DFT results

wurtzite gallium nitride [#186], F incorporated on the N sublattice next to F incorporated on the N sublattice, charge +1, spin 1/2, about C1 symmetry, nucleus: Ga with 3 N at 1.95 to 1.99 Å, with the most spin / HSE06 (remark: this charge is never the stable one; the isotropic part lacks core polarization) / smallest-magnitude principal value of the ⁶⁹Ga hyperfine tensor: 1044 MHz / middle principal value of A(⁶⁹Ga) by magnitude: 1046 MHz / ⁶⁹Ga principal hyperfine coupling constant (largest in magnitude): 1194 MHz
m-zirconia, Pb incorporated on the Zr sublattice, charge -1, spin 1/2, about C1 symmetry, nucleus: O with 2 Zr at 1.99 to 2.10 Å and 1 Pb at 2.17 Å, 2.17 Å from the atom with the most spin / DD-PBE0 on HSE06 geometries (remark: this charge is never the stable one) / a_iso(¹⁷O): -58.8 MHz / anisotropic ¹⁷O hyperfine coupling constant b (A∥ = a + 2b): -16.3 MHz / ¹⁷O quadrupole coupling constant: -2.03 MHz / Voronoi atomic spin population ρ: 0.099 electrons